First-principles data

We ran r²SCAN on HSE06 geometries on an interstitial Cu atom complexed with a substitutional Zr impurity at the Hf site in monoclinic HfO2 (charge 0, spin 1/2, about C1 symmetry, nucleus: Hf with 7 O at 2.04 to 2.25 Å, 3.41 Å from the atom with the most spin) (remark: this charge is never the stable one) and found that its net spin on the atom (in its Voronoi cell) is 0.012 electrons. When Sn on Si's site next to interstitial Ni in diamond cubic Si (Fd-3m) (charge +1, spin 1/2, about Cs symmetry, nucleus: Si with 4 Si at 2.34 to 2.36 Å, 4.57 Å from the atom with the most spin, mean of 2 alike) is calculated with PBEsol on HSE06 geometries (remark: sensitive to the k-mesh), the net spin on the atom (in its Voronoi cell) is 0.016 electrons.